Simulation summary

Ni3Al intermetallic in No. 221, randomly distributed substitutional Ni on Al sites, defect site fraction 12.0/100 overall, 48% on Al sites, spin-polarized with FM initial guess by DFT (PBEsol) → root-mean-square displacement of the atoms from their lattice sites 0.02 Å, largest principal strain against the perfect crystal at equal volume (in any cell, uncertain by up to 2 points) 0.1 %
NiAl intermetallic in No. 221, randomly distributed substitutional P on Al sites, defect-to-lattice-site ratio 2.8:100, corresponding to 6% of the aluminum positions by DFT (PBEsol) → root-mean-square displacement of the atoms from their lattice sites 0.07 Å, largest principal strain against the perfect crystal at equal volume (in any cell, uncertain by up to 2 points) 0.3 %
Mo in No. 229, randomly distributed substitutional I on Mo sites, 3.0 defects per 100 lattice sites by DFT (PBEsol) → root-mean-square displacement of the atoms from their lattice sites 0.04 Å, largest principal strain against the perfect crystal at equal volume (in any cell, uncertain by up to 2 points) 0.1 %
CuAl2 intermetallic in No. 140, randomly distributed substitutional Ge on Al sites, defect-to-lattice-site ratio 6.2:100, corresponding to 9% of the aluminum positions by DFT (PBEsol) → root-mean-square displacement of the atoms from their lattice sites 0.04 Å, largest principal strain against the perfect crystal at equal volume (in any cell, uncertain by up to 2 points) 0.8 %
Cu in Fm-3m, randomly placed Pt atoms on Cu sites, 12.0 per 100 lattice sites by DFT (PBEsol) → root-mean-square displacement of the atoms from their lattice sites 0.06 Å, largest principal strain against the perfect crystal at equal volume (in any cell, uncertain by up to 2 points) 0.5 %